DFT results

- PbPdTe2F2 in R-3m: r²SCAN density 7.16 g/cm³, energy above competing phases 104 meV/atom, cohesive energy 3.53 eV/atom
- LiB$_5$C$_{27}$N$_4$ in Pmm2, orthorhombic: r²SCAN density 2.08 g/cm³, energy above competing phases 39 meV/atom, cohesive energy 7.24 eV/atom, states at Fermi level 0.03 per eV per atom
- Na$_2$Mg$_2$Zr$_8$In$_3$N$_4$ in P3m1, trigonal: GGA-PBEsol density 5.67 g/cm³, energy above competing phases 27 meV/atom, states at Fermi level 0.45 per eV per atom
- MgHf$_3$B$_8$ in P6/mmm, hexagonal: r²SCAN density 9.11 g/cm³, energy above competing phases 21 meV/atom, cohesive energy 6.69 eV/atom, states at Fermi level 0.12 per eV per atom
- V$_2$O$_5$ in C2/m, monoclinic: r2SCAN+D4 density 3.42 g/cm³; vs measured: V2O5 (Pmmn): density = 3.35 g/cm³ (298 K)
- InGa$_7$N$_8$ in Cm, monoclinic: r2SCAN+rVV10 density 6.27 g/cm³, energy above competing phases 29 meV/atom, cohesive energy 4.48 eV/atom
- Fe$_2$Pt$_3$Al in P2/m, monoclinic: r²SCAN density 14.30 g/cm³, energy above competing phases 1 meV/atom, cohesive energy 5.59 eV/atom, states at Fermi level 0.41 per eV per atom
- SiO$_2$ in C2/m, monoclinic: r2SCAN+rVV10 density 2.15 g/cm³, energy above competing phases 29 meV/atom, cohesive energy 6.53 eV/atom; vs measured: SiO2 (amorphous, fused quartz fiber): density = 2.2 g/cm³; SiO2 (phase not stated): cohesive energy = 6.41 eV per atom